Computed values

amorphous indium-zinc oxide (1:3 In:Zn), O atom (bonded to 1 In and 3 Zn; 3.51 Å from the defect) at two interstitial H from a split H2 (charge 0; as one H on metal and a hydroxyl; the metals nearest to either H are Zn at 1.6 Å, Zn at 2.3 Å, Zn at 2.4 Å, Zn at 2.4 Å and Zn at 2.6 Å) by r²SCAN (remark: such values missed their lab check; a learned potential made the glass) → ¹⁷O quadrupole coupling constant (C_Q) -2.30 MHz, asymmetry parameter of the nuclear quadrupole interaction 0.86
amorphous In-Ga-Zn oxide (In:Ga:Zn = 1:1:2), O atom (bonded to 2 Ga and 1 Zn; 2.54 Å from the defect) at interstitial H (charge -1; as H on metal; nearest metals Ga at 1.7 Å, In at 1.9 Å, Zn at 2.8 Å, Zn at 2.9 Å and Zn at 3.2 Å) by LAK on r2SCAN geometries (remark: such values missed their lab check; a learned potential made the glass; usually not the lowest form at this charge) → ¹⁷O quadrupole coupling constant (C_Q) 4.72 MHz
a-InGaZnO4 obtained at a quenching rate of 3 K ps⁻¹, O atom (bonded to 1 In and 3 Zn; 3.88 Å from the defect) at interstitial H (charge -1; as H on metal; nearest metals Ga at 1.8 Å, In at 1.9 Å, Ga at 2.6 Å, In at 2.8 Å and Zn at 3.5 Å) by LAK on r2SCAN geometries (remark: such values missed their lab check; a learned potential made the glass; usually not the lowest form at this charge; includes a lasting rearrangement of the glass) → ¹⁷O quadrupole coupling constant (C_Q) 1.11 MHz
amorphous 2:3:1 indium-gallium-zinc oxide, O atom (bonded to 1 In, 1 Ga and 1 Zn; 3.02 Å from the defect) at interstitial H (charge +1; as a hydroxyl; nearest metals Zn at 2.3 Å, Zn at 2.4 Å, Ga at 2.4 Å, Ga at 2.5 Å and In at 3.0 Å) by LAK on r2SCAN geometries (remark: such values missed their lab check; a learned potential made the glass) → ¹⁷O quadrupole coupling constant (C_Q) 4.17 MHz
amorphous gallium-zinc oxide (2:1 Ga:Zn), O atom (bonded to 2 Ga and 1 Zn at 1.83 to 1.91 Å), defect-free, quenched sample 8 by r²SCAN (remark: such values missed their lab check; a learned potential made the glass) → ¹⁷O quadrupole coupling constant (C_Q) 5.41 MHz, asymmetry parameter of the nuclear quadrupole interaction 0.52
amorphous 1:2:1 indium-gallium-zinc oxide, O atom (neighbours Ga at 1.86 Å (which has 5 O), Ga at 1.90 Å (4 O), Zn at 2.03 Å (5 O); 2.73 Å from the defect) at interstitial H (charge -1; as H on metal; nearest metals Ga at 1.6 Å, Ga at 1.8 Å, Ga at 2.8 Å, In at 3.0 Å and Ga at 3.2 Å) by r²SCAN (remark: such values missed their lab check; a learned potential made the glass; usually not the lowest form at this charge) → ¹⁷O quadrupole coupling constant (C_Q) 4.59 MHz, asymmetry parameter of the nuclear quadrupole interaction 0.19
amorphous indium-gallium oxide (1:2 In:Ga), O atom (of a hydroxyl; neighbours Ga at 1.96 Å (which has 5 O), In at 2.17 Å (6 O), In at 2.64 Å (7 O); H at 1.000 Å; 1.0 Å from the defect) at an O vacancy holding two H (charge +2; as one H on metal and a hydroxyl; the missing O was bonded to 1 In and 2 Ga; nearest metals Ga at 1.9 Å, In at 2.2 Å, Ga at 2.5 Å, Ga at 2.8 Å and Ga at 3.6 Å) by LAK on r2SCAN geometries (remark: such values missed their lab check; a learned potential made the glass) → ¹⁷O quadrupole coupling constant (C_Q) 4.60 MHz, asymmetry parameter of the nuclear quadrupole interaction 0.85
amorphous 3:2:1 indium-gallium-zinc oxide, O atom (bonded to 4 In; 3.83 Å from the defect) at interstitial H (charge -1; as a hydroxyl; nearest metals Ga at 2.3 Å, In at 2.3 Å, In at 2.6 Å, In at 2.9 Å and Ga at 2.9 Å) by LAK on r2SCAN geometries (remark: such values missed their lab check; a learned potential made the glass; it may ionize in a larger cell; metals trap two of the electrons, and in HSE06 such forms are almost never as stable as charge +1) → ¹⁷O quadrupole coupling constant (C_Q) -2.00 MHz
amorphous Ga-Zn oxide (Ga:Zn = 5:1), O atom (bonded to 3 Ga; 3.10 Å from the defect) at an O vacancy holding two H (charge +2; as one H on metal and a hydroxyl; the missing O was bonded to 3 Ga; nearest metals Ga at 1.6 Å, Ga at 2.6 Å, Ga at 3.0 Å, Ga at 3.3 Å and Ga at 3.3 Å) by r²SCAN (remark: such values missed their lab check; a learned potential made the glass) → ¹⁷O quadrupole coupling constant (C_Q) 5.97 MHz, asymmetry parameter of the nuclear quadrupole interaction 0.22
amorphous In-Ga-Zn oxide (In:Ga:Zn = 1:1:4), O atom (bonded to 4 Zn; 3.18 Å from the defect) at an O vacancy holding one H (charge +1; as H on metal; the missing O was bonded to 1 Ga and 2 Zn; nearest metals Ga at 1.8 Å, Zn at 2.1 Å, Zn at 2.8 Å, Zn at 3.2 Å and Zn at 3.3 Å) by r²SCAN (remark: such values missed their lab check; a learned potential made the glass) → ¹⁷O quadrupole coupling constant (C_Q) 1.83 MHz, asymmetry parameter of the nuclear quadrupole interaction 0.84
amorphous In-Zn oxide (In:Zn = 1:1), O atom (neighbours In at 2.05 Å (which has 4 O), In at 2.06 Å (5 O), In at 2.15 Å (6 O); 3.3 Å from the defect) at an O vacancy (charge +2; the missing O was bonded to 4 In; nearest metals In at 2.3 Å, In at 2.5 Å, In at 2.7 Å, In at 2.8 Å and Zn at 3.1 Å) by HSE06 on r2SCAN geometries (remark: such values missed their lab check; a learned potential made the glass; includes a lasting rearrangement of the glass) → ¹⁷O quadrupole coupling constant (C_Q) 7.28 MHz, asymmetry parameter of the nuclear quadrupole interaction 0.23
amorphous 1:3:2 indium-gallium-zinc oxide, O atom (bonded to 2 Ga and 1 Zn; 1.94 Å from the defect) at interstitial H (charge -1; as a hydroxyl; nearest metals Ga at 2.3 Å, Zn at 2.4 Å, Zn at 2.7 Å, In at 2.8 Å and Ga at 2.8 Å) by r²SCAN (remark: such values missed their lab check; a learned potential made the glass; metals trap two of the electrons, and in HSE06 such forms are almost never as stable as charge +1; includes a lasting rearrangement of the glass) → ¹⁷O quadrupole coupling constant (C_Q) 4.19 MHz, asymmetry parameter of the nuclear quadrupole interaction 0.28
amorphous In-Ga-Zn oxide (In:Ga:Zn = 1:4:1), O atom (bonded to 1 In, 2 Ga and 1 Zn; 3.30 Å from the defect) at an O vacancy with one H 3.1 Å away (charge -1; as H on metal; the missing O was bonded to 3 Ga; the metals nearest to the vacant site are Ga at 1.6 Å, Ga at 2.3 Å, Ga at 2.6 Å, Ga at 3.0 Å and Zn at 3.2 Å) by LAK on r2SCAN geometries (remark: such values missed their lab check; a learned potential made the glass; it may ionize in a larger cell; metals trap two of the electrons, and in HSE06 such forms are almost never as stable as charge +1; includes a lasting rearrangement of the glass) → ¹⁷O quadrupole coupling constant (C_Q) 1.31 MHz
amorphous indium-zinc oxide (1:5 In:Zn), O atom (bonded to 1 In and 3 Zn at 1.95 to 2.11 Å), defect-free, quenched sample 6 by HSE06 on r2SCAN geometries (remark: such values missed their lab check; a learned potential made the glass) → ¹⁷O quadrupole coupling constant (C_Q) -2.87 MHz
amorphous gallium-zinc oxide (1:5 Ga:Zn), O atom (bonded to 2 Ga and 2 Zn; 3.13 Å from the defect) at interstitial H (charge -1; as H on metal; nearest metals Zn at 1.6 Å, Ga at 2.6 Å, Zn at 2.7 Å, Zn at 3.0 Å and Ga at 3.0 Å) by r²SCAN (remark: such values missed their lab check; a learned potential made the glass; usually not the lowest form at this charge; includes a lasting rearrangement of the glass) → ¹⁷O quadrupole coupling constant (C_Q) -2.00 MHz, asymmetry parameter of the nuclear quadrupole interaction 0.26
amorphous indium-gallium oxide (2:1 In:Ga), O atom (bonded to 2 In and 1 Ga at 1.88 to 2.15 Å), defect-free, quenched sample 5 by r²SCAN (remark: such values missed their lab check; a learned potential made the glass) → ¹⁷O quadrupole coupling constant (C_Q) 4.21 MHz, asymmetry parameter of the nuclear quadrupole interaction 0.48
amorphous 2:1:2 indium-gallium-zinc oxide, O atom (bonded to 2 In, 1 Ga and 1 Zn; 3.06 Å from the defect) at an O vacancy holding one H (charge +1; as H on metal; the missing O was bonded to 1 In and 3 Zn; nearest metals Zn at 1.9 Å, Zn at 2.3 Å, Zn at 2.5 Å, In at 2.8 Å and Zn at 3.8 Å) by LAK on r2SCAN geometries (remark: such values missed their lab check; a learned potential made the glass) → ¹⁷O quadrupole coupling constant (C_Q) -1.92 MHz
amorphous In-Ga-Zn oxide (In:Ga:Zn = 3:1:2), O atom (bonded to 1 In, 1 Ga and 1 Zn; 3.02 Å from the defect) at an O vacancy holding one H (charge -1; as H on metal; the missing O was bonded to 3 In and 1 Ga; nearest metals In at 2.0 Å, Ga at 2.1 Å, In at 2.2 Å, In at 2.2 Å and Zn at 3.3 Å) by HSE06 on r2SCAN geometries (remark: such values missed their lab check; a learned potential made the glass; it may ionize in a larger cell; metals trap two of the electrons, and in HSE06 such forms are almost never as stable as charge +1) → ¹⁷O quadrupole coupling constant (C_Q) 5.19 MHz
amorphous indium-zinc oxide (1:2 In:Zn), O atom (bonded to 4 Zn; 3.10 Å from the defect) at interstitial H (charge -1; as H on metal; nearest metals Zn at 1.7 Å, In at 2.0 Å, Zn at 2.7 Å, In at 2.8 Å and Zn at 2.9 Å) by HSE06 on r2SCAN geometries (remark: such values missed their lab check; a learned potential made the glass; usually not the lowest form at this charge; includes a lasting rearrangement of the glass) → ¹⁷O quadrupole coupling constant (C_Q) -1.36 MHz
amorphous indium-gallium oxide (1:5 In:Ga), O atom (bonded to 3 Ga; 3.29 Å from the defect) at an O vacancy holding one H (charge +1; as H on metal; the missing O was bonded to 1 In and 2 Ga; nearest metals Ga at 1.8 Å, In at 2.3 Å, Ga at 3.0 Å, Ga at 3.6 Å and Ga at 3.7 Å) by r²SCAN (remark: such values missed their lab check; a learned potential made the glass; includes a lasting rearrangement of the glass) → ¹⁷O quadrupole coupling constant (C_Q) 5.68 MHz, asymmetry parameter of the nuclear quadrupole interaction 0.38
amorphous Ga2O3 (a-Ga2O3), O atom (bonded to 3 Ga; 2.79 Å from the defect) (the lower in coupling of 2 such) at an O vacancy holding one H (charge +1; as H on metal; the missing O was bonded to 3 Ga; nearest metals Ga at 1.9 Å, Ga at 2.2 Å, Ga at 2.2 Å, Ga at 3.2 Å and Ga at 3.4 Å) by LAK on r2SCAN geometries (remark: such values missed their lab check; a learned potential made the glass) → ¹⁷O quadrupole coupling constant (C_Q) 4.36 MHz
amorphous 5:1:6 indium-gallium-zinc oxide, O atom (bonded to 2 In and 2 Zn; 2.21 Å from the defect) at an O vacancy (charge +2; the missing O was bonded to 2 In and 2 Zn; nearest metals Zn at 2.1 Å, In at 2.2 Å, In at 2.3 Å, Zn at 2.4 Å and Zn at 3.2 Å) by LAK on r2SCAN geometries (remark: such values missed their lab check; a learned potential made the glass) → ¹⁷O quadrupole coupling constant (C_Q) 3.48 MHz
amorphous indium-gallium oxide (3:1 In:Ga), O atom (bonded to 3 In and 1 Ga at 1.91 to 2.25 Å), defect-free, quenched sample 8 by HSE06 on r2SCAN geometries (remark: such values missed their lab check; a learned potential made the glass) → ¹⁷O quadrupole coupling constant (C_Q) -2.44 MHz
amorphous indium-gallium oxide (1:1 In:Ga), O atom (bonded to 3 In and 1 Ga; 3.43 Å from the defect) at interstitial H (charge +1; as a hydroxyl; nearest metals Ga at 2.5 Å, In at 2.7 Å, In at 2.7 Å, Ga at 2.8 Å and In at 3.1 Å) by HSE06 on r2SCAN geometries (remark: such values missed their lab check; a learned potential made the glass; the sign means little, as η is near 1) → ¹⁷O quadrupole coupling constant (C_Q) -2.32 MHz